{"formula": "cleavage of the Ge–F bond in Ge(OH)3-F by aqueous H3PO4", "case": "plus 3 explicit H2O, etchant conc. 1 M, proceeding associatively", "xc": "ωB97M-V/SMD//B3LYP-D4", "remark": "this method missed its lab check", "gas-phase electronic part of the Gibbs energy barrier at 25 °C [kJ/mol]": 72.3, "continuum solvation part of the Gibbs energy barrier at 25 °C [kJ/mol]": -27.0, "zero-point part of the Gibbs energy barrier at 25 °C [kJ/mol]": -2.5, "thermal enthalpy part of the Gibbs energy barrier at 25 °C [kJ/mol]": -1.9, "entropic (-TΔS) part of the Gibbs energy barrier at 25 °C [kJ/mol]": 4.6}
{"formula": "near-interface Ga vacancy, SiO2 on (1-100) GaN", "case": "distance from interface 2 into GaN = 6.2 Å, 4 bonds to N", "xc": "HSE06", "remark": "one site in one model; a metastable level; the defect moves or rebonds away from this site; a broken-symmetry spin state; this method missed its lab check", "transition level above valence band of GaN (+2/+1) [eV]": 1.13, "transition level below conduction band of GaN (+2/+1) [eV]": 2.09, "transition level above valence band of amorphous SiO2 (+2/+1) [eV]": 2.40, "transition level below conduction band of amorphous SiO2 (+2/+1) [eV]": 5.08}
{"formula": "amorphous oxide with a metal composition of In:Ga:Zn = 1:4:1", "case": "Ga atom (bonded to 4 O; 3.95 Å from the defect) at interstitial H (charge -1; as a hydroxyl; nearest metals Zn at 2.3 Å, Ga at 2.3 Å, In at 2.5 Å, Ga at 2.8 Å and Ga at 3.0 Å)", "xc": "r²SCAN", "remark": "not checked against measurements; a learned potential made the glass; metals trap two of the electrons, and in HSE06 such forms are almost never as stable as charge +1; without the cell's charged background, about 0.2 eV higher per unit of positive charge; with the core hole its sign may differ", "initial-state Ga 1s binding-energy shift (relative to its element's mean in the defect-free film) [eV]": -0.07, "initial-state Ga 1s binding-energy shift (relative to the same atom without the defect) [eV]": 0.02}
{"formula": "gas-phase ligand exchange Ir(acac)3 + BH3 → IrH(acac)2 + BH2OC(CH3)(CHC(CH3)(O))", "case": "acac: acetylacetonate", "xc": "transition-state theory with Eckart tunneling on r2SCAN-D4//ωB97X-D3(BJ)", "remark": "not checked against measurements", "log10 of the rate constant in cm³ molecule⁻¹ s⁻¹ (100 °C, high-pressure limit)": -16.2, "log10 of the rate constant in cm³ molecule⁻¹ s⁻¹ (200 °C, high-pressure limit)": -15.5, "log10 of the rate constant in cm³ molecule⁻¹ s⁻¹ (300 °C, high-pressure limit)": -15.1, "log10 of the rate constant in cm³ molecule⁻¹ s⁻¹ (400 °C, high-pressure limit)": -14.8}
{"formula": "amorphous indium-zinc oxide (2:1 In:Zn)", "case": "In atom (bonded to 5 O; to 4 O without the defect; 3.74 Å from the defect) at an O vacancy with one H 3.3 Å away (charge -1; as H on metal; the missing O was bonded to 3 In and 1 Zn; the metals nearest to the vacant site are In at 1.8 Å, In at 1.9 Å, In at 2.0 Å, In at 3.4 Å and In at 3.5 Å)", "xc": "r²SCAN", "remark": "not checked against measurements; a learned potential made the glass; metals trap two of the electrons, and in HSE06 such forms are almost never as stable as charge +1; without the cell's charged background, about 0.2 eV higher per unit of positive charge; with the core hole its sign may differ", "initial-state In 1s binding-energy shift (relative to its element's mean in the defect-free film) [eV]": -0.14, "initial-state In 1s binding-energy shift (relative to the same atom without the defect) [eV]": -0.49}
{"formula": "HfO2 on (0001)-oriented GaN", "case": "Hf atom (bonded to 4 O at 2.04 to 2.15 Å and 2 N at 2.37 to 2.41 Å; 3.1 Å from the defect's centre; 0.9 Å into the amorphous HfO2 from the interface at the N face (000-1) of GaN) at an N dangling bond (backed by three Ga) (charge 0; spin moment 1 μB; 1.2 Å into the GaN from the interface at the N face (000-1) of GaN) in a stack", "xc": "PBEsol ΔSCF on HSE06 geometries", "remark": "atoms' shifts narrowly missed their lab check; one small model of the interface; the mean of any spin-split line; the frozen core made Hf's shifts 21% too large in test molecules", "core-level Hf 4f binding-energy shift (relative to the mean line inside the amorphous HfO2 without the defect) [eV]": 0.08}
{"formula": "amorphous indium-zinc oxide (1:3 In:Zn)", "case": "In atom (bonded to 5 O at 2.09 to 2.24 Å), defect-free, melt-quenched sample 7", "xc": "LAK on r2SCAN geometries", "remark": "such values missed their lab check, which had only other elements; a learned potential made the glass", "quadrupole coupling C_Q of ¹¹⁵In [MHz]": 347}
{"formula": "wurtzite AlN", "sg": "P63mc", "case": "complex formed by a C dopant on a N site and a Ge dopant on an Al site, charge -1, spin 1/2, about Cs symmetry, nucleus: Ge with 1 C at 1.91 Å and 3 N at 2.02 to 2.05 Å, part of the defect and with the most spin", "xc": "PBEsol on HSE06 geometries", "remark": "this charge is never the stable one", "quadrupole coupling eQVzz/h of ⁷³Ge [MHz]": 79.5, "net spin on the atom (in its Voronoi cell) [electrons]": 0.238}
{"formula": "decomposition Mo((CH3)3CN)2(N(CH3)2)2(a) → Mo((CH3)3CN)2(N(CH3)2)(a) + N(CH3)2(a) on pre-covered Mo(110), 9.1 CO nm⁻²", "case": "periodic surface cell of 1.75 square nanometres", "xc": "rev-vdW-DF2", "Mo-N distance in the transition state (breaking bond) [Å]": 2.96, "magnitude of the transition state's imaginary frequency (rigid slab) [cm-1]": 25, "net Bader charge on the adsorbate in the transition state [e]": 0.45, "zero-point correction to the forward barrier [eV]": -0.02}
{"formula": "Si(100)-(2×1):H with one H bonded to each Si of every dimer", "case": "band of the N-C stretch of CH2 bonded to C and N (mixed with the C-C stretch of CH3 bonded to C; the lower in wavenumber of 2 such; one mode per cell) at the reacting site after the step Si-H* + Hf(NEt2)4 → Si-Hf(NEt2)3* + HNEt2, slab model with a cell area of 1.2 nm²", "xc": "PBEsol", "remark": "not checked against measurements; the product may have lower forms", "infrared intensity (per cell, field normal to the surface) [km/mol]": 0.3}
{"formula": "subsurface interstitial B under the Rh(100) surface", "case": "1.7 B atoms/nm², most stable site up to 2.15 Å deep", "xc": "rev-vdW-DF2", "height of B above the clean surface's top atoms [Å]": -1.64, "distance from B to the nearest Rh [Å]": 1.96, "Bader charge of B [e]": 0.39}
{"formula": "protolysis of Al(CH3CH(CH3)O)(CH3)2 by CH3CH2OH in the gas phase, giving Al(CH3CH(CH3)O)(CH3CH2O)(CH3) and CH4", "xc": "ωB97X-D3(BJ)", "Al-O distance (new bond in the first product) [Å]": 1.69, "Al-O Mayer bond order (new bond in the first product)": 1.16, "Hirshfeld charge on the Al in the first product [e]": 0.64, "H-C distance (new bond in the second product) [Å]": 1.10, "H-C Mayer bond order (new bond in the second product)": 1.00}
{"formula": "amorphous oxide with a metal composition of In:Ga:Zn = 3:1:1", "case": "O atom (neighbours In at 2.03 Å (which has 6 O), In at 2.05 Å (6 O), In at 2.10 Å (6 O)), defect-free, melt-quenched sample 8", "xc": "HSE06 ΔSCF on r2SCAN geometries", "remark": "not checked against measurements; a learned potential made the glass", "core-level O 1s binding-energy shift (relative to its element's mean in the defect-free film) [eV]": -0.61}
{"formula": "wurtzite GaN", "sg": "P63mc", "case": "Sr on Ga's site, charge -1", "xc": "HSE06 (partly with r2SCAN force constants) + T-matrix", "remark": "not checked against measurements; the defect's scattering is probably a little low; a charged defect's resonance can depend on the cell's size; from a small supercell, whose images affect the defect strongly", "lowest resonant phonon-scattering frequency (sharp or broad, from the scattering phase shifts) [THz]": 2.9}
{"formula": "InP (F-43m) with Sb on 6.25% of the P sites (1.2×10²¹ cm⁻³)", "case": "periodic array of neutral dopants, at the undoped r2SCAN+rVV10 lattice, no spin-orbit coupling", "xc": "LAK on r2SCAN geometries", "remark": "not checked against measurements", "band velocity relative to the undoped band's (corrected for the array's band folding, conduction band, at the level that one electron per dopant would reach)": 1.02, "spectral weight kept by the unfolded band (conduction band, at the level that one electron per dopant would reach) [%]": 86, "share of the band on Sb (conduction band, at the level that one electron per dopant would reach) [%]": 1.4, "share of the band on the replaced atom before doping (conduction band, at the level that one electron per dopant would reach) [%]": 2.6}
{"formula": "gas-phase adduct of ReCl5 with CH3OH preceding protonolysis to Re(CH3O)Cl4 and HCl", "case": "2S+1 = 3", "xc": "ωB97X-V", "H-Cl distance (bond that the reaction forms) [Å]": 2.58, "H-Cl Mayer bond order (bond that the reaction forms)": 0.03}
{"formula": "hafnon (HfSiO4)", "case": "complex formed by a B dopant on a Si site and antisite Si on the Hf sublattice, charge -1, Cs symmetry, local vibrational mode: the 3rd highest of 3, in a phonon gap", "xc": "PBEsol at r2SCAN's lattice", "remark": "its lab check passed, but had no case like this", "harmonic wavenumber (96-site cell, one k-point) [cm-1]": 778}
{"formula": "parallel-plate capacitor of wurtzite-type Al0.86Sc0.14N(0001) with both Rh(111) plates grounded", "case": "8 cation layers thick, ordered alloy with minority cations in zigzag chains, fcc Rh strained to match the film, abrupt interfaces, single domain", "xc": "PBEsol with a finer k-mesh on r2SCAN+rVV10 geometries", "remark": "the same calculation in r2SCAN+rVV10 missed its lab check; includes any change in the interface's bonding", "change in the electron barrier on polarization switching (pointing away from the electrode minus toward it) [eV]": -0.10}
{"formula": "O on B's site beside O on N's site in free-standing monolayer h-BN", "xc": "dielectric-dependent range-separated hybrid r2SCAN", "most stable charge with Fermi level in mid gap [e]": 0.00, "highest stable charge [e]": 1, "lowest stable charge [e]": -1}
{"formula": "amorphous indium-gallium oxide (1:2 In:Ga)", "case": "In atom (with a share of the trapped electrons; neighbours O at 2.10, 2.10 and 2.14 Å; nearest metal Ga at 2.54 Å; 4.96 Å from the defect) at interstitial H (charge -1; as a hydroxyl; nearest metals Ga at 2.4 Å, Ga at 2.4 Å, Ga at 2.5 Å, In at 2.6 Å and Ga at 3.1 Å)", "xc": "r2SCAN ΔSCF", "remark": "not checked against measurements; a learned potential made the glass; metals trap two of the electrons, and in HSE06 such forms are almost never as stable as charge +1; includes a lasting rearrangement of the glass; without the cell's charged background, about 0.2 eV higher per unit of positive charge", "core-level In 3d binding-energy shift (relative to its element's mean in the defect-free film) [eV]": -0.36}
{"formula": "hydroxylated monoclinic ZrO2(-111) (bridging OH density 4.5 nm⁻²)", "case": "band of the Hf-Cl stretch of Cl bonded to Hf (one mode per cell) at the reacting site after the step O-HfCl3* + H2O → O-HfCl2(OH)* + HCl (earlier: HfCl4 binds at O-H and loses Cl as HCl), slab model with a cell area of 1.3 nm²", "xc": "r2SCAN+rVV10", "remark": "such values missed their lab check in r2SCAN+rVV10; the product may have lower forms; less sure, as it couples to atoms that were held", "harmonic wavenumber [cm-1]": 347, "harmonic wavenumber with D in place of H [cm-1]": 345}
{"formula": "amorphous form of InGaZnO4", "case": "O atom (bonded to 2 Ga and 1 Zn; 3.21 Å from the defect) at an O vacancy with one H 2.1 Å away (charge -1; as H on metal; the missing O was bonded to 1 Ga and 2 Zn; the metals nearest to the vacant site are Zn at 1.4 Å, Ga at 1.6 Å, Zn at 2.8 Å, Zn at 3.4 Å and Zn at 3.6 Å)", "xc": "r²SCAN", "remark": "such values missed their lab check; a learned potential made the glass; metals trap two of the electrons, and in HSE06 such forms are almost never as stable as charge +1; the sign means little, as η is near 1", "quadrupole coupling C_Q of ¹⁷O [MHz]": -2.88, "field-gradient asymmetry η": 0.95}
{"formula": "fluorinated w-ZnO(10-10) (11.9 F/nm²)", "case": "ligand transfer F* + PCl3 → Cl* + PFCl2, which hands Cl to a top Zn atom (originally bonded to 4 F and 1 O), in-plane supercell area: 1.34 nm2", "xc": "RPBE//r2SCAN+rVV10", "remark": "r2SCAN+rVV10 missed its lab check on barriers; a higher saddle may lie on the way; the barrier may be largely the molecule's release from another site; the product has a lower form; the surface is metastable, as it has a lower form", "overall barrier (largest rise from any state to a later one, desorption included) [eV]": 1.29}
{"formula": "α-quartz SiO2", "case": "complex formed by a Ga dopant on a Si site and a Ge dopant on a Si site, charge +1, spin 1, about C1 symmetry, nucleus: O with 2 Si at 1.59 to 1.64 Å, 4.88 Å from the atom with the most spin", "xc": "r2SCAN on HSE06 geometries", "quadrupole coupling eQVzz/h of ¹⁷O [MHz]": -4.68, "net spin on the atom (in its Voronoi cell) [electrons]": 0.081}